* FrK2TaTe4 (I-42m): r²SCAN+rVV10 volume per atom 41.7 Å³/atom
* MgVP2O7 (P-1): r²SCAN+U volume per atom 11.0 Å³/atom